We ran r2SCAN meta-GGA on Na2LaHgF8 (P-1) and found that its ΔE_f is -2.90 eV atom⁻¹.

We ran r²SCAN+rVV10 on FeRuS2 (P-4m2) and found that its Fe–S nearest-neighbor distance is 2.27 Å and its Ru–S nearest-neighbor distance is 2.27 Å.

When VRh2Pt8 (C2/m) is calculated with r2SCAN meta-GGA, the V–Pt nearest-neighbor distance is 2.69 Å, the shortest Pt–Pt bond length is 2.70 Å and the Rh–Pt nearest-neighbor distance is 2.73 Å.

We ran HSE06 hybrid DFT on C2H7N3O3 (Pna2_1) and found that its calculated smallest direct gap is 4.36 eV and its calculated energy gap including spin-orbit interaction is 3.96 eV.

We ran r²SCAN+rVV10 on Mg2RhBi2 (I4_1/amd) and found that its absorption cross section per unit volume of a small sphere in water from 400 to 700 nm is 19 μm²/μm³ and its absorption cross section per unit volume of a small sphere in water from 700 to 1350 nm is 5.7 μm²/μm³.

We ran HSE06 hybrid DFT on NaAg2F3 (Pmmn) and found that its calculated smallest direct gap is 2.54 eV and its calculated energy gap including spin-orbit interaction is 2.11 eV.

We ran r²SCAN+U on Li2PbUBr8 (P-1) and found that its unsigned on-site spin magnetic moment (U, w/ SOC) is 1.83 μB and its total spin magnetization with SOC is 1.90 μB per formula unit.

When Sr4Au (I4/m) is calculated with r2SCAN meta-GGA, the average volume per atom is 43.4 Å³/atom.

When Ba2Rh3PdSb4 (P-4m2) is calculated with r2SCAN meta-GGA, the Rh–Sb nearest-neighbor distance is 2.67 Å, the Pd–Sb nearest-neighbor distance is 2.70 Å and the Ba–Rh nearest-neighbor distance is 3.52 Å.

We ran r2SCAN meta-GGA on Mg6PdPt (R-3m) and found that its ΔE_f is -0.45 eV atom⁻¹.

When RbCuZrTeS2 (Cmcm) is calculated with r²SCAN+rVV10, the DOS at the Fermi level (SOC included) is 0.06 per eV per atom.

When SrMgRhZn2 (P4/mmm) is calculated with r2SCAN meta-GGA, the size of the Mg NMR quadrupolar coupling C_Q is 17.0 MHz, the highest zero-field quadrupole resonance frequency of the Mg nuclei is 5.10 MHz, the electric field gradient (EFG) V_zz at rhodium nuclei is 6.53 ×10²¹ V/m², the EFG asymmetry parameter η at the Rh site is 0.00, the electric field gradient (EFG) V_zz at zinc nuclei is -11.9 ×10²¹ V/m² and the EFG asymmetry parameter η at the Zn site is 0.09.